[r2SCAN] CsHf3Sb5 (P6/mmm): mean atomic volume = 32.2 Å3/atom
[AMSET without the carriers' screening of phonons (r2SCAN's bands fitted to HSE06's, with spin-orbit coupling)] Cu3TaTe3Se (R3m, #160), temperature: 600, bands: hse06, carriers: electrons, doping: 19: μ_n at 600 K from AMSET = 30 cm² V⁻¹ s⁻¹, electron drift mobility along the second-best axis at T = 600 K from AMSET = 29 cm² V⁻¹ s⁻¹, relative contribution of polar optical phonons to electron scattering in the pure crystal at 600 K = 62 %, inverse electron lifetime due to polar phonons in the impurity-free crystal at 600 K = 25.6 per ps, electron drift mobility μ computed using AMSET at a carrier density of 10¹⁹ cm⁻³ and 600 K = 18 cm² V⁻¹ s⁻¹, electrical conductivity σ calculated with AMSET for 10¹⁹ cm⁻³ electron doping at 600 K = 28 S/cm
[r2SCAN+D4] TiNbTe3 (Cm, #8): max. atomic moment = 0.80 Bohr magnetons, magnetization = 0.08 T, magnitude of the spin polarization at the Fermi level = 9 %
[r2SCAN] MgMoSeO6 (P21212, #18): ε_elec from r2SCAN = 4.16
[HSE06] (SF3)(BF4) (trifluorosulfonium tetrafluoroborate) (Pnma, #62): computed lowest direct bandgap = 7.62 eV
[r2SCAN] Ni2Cu5Be (P4/mmm, #123): mean atomic volume = 10.6 Å3/atom
[HSE06] Cu5AgAl6Si11P20Se4 (P1), no spin: computed lowest direct bandgap = 2.00 eV, density ρ = 3.35 g/cm³
[r2SCAN] BaCdZnP2 (P3m1, #156): density ρ = 5.20 g/cm³, formation energy with respect to competing phases = 57 meV/atom, cohesive energy E_c = 3.01 eV/atom